Simulation summary

crystal, space group, method, mean Ir–neighbor distance (14 nearest neighbors) [Å]
Ru4IrPtNi2Al8, Fmm2, r2SCAN, 2.743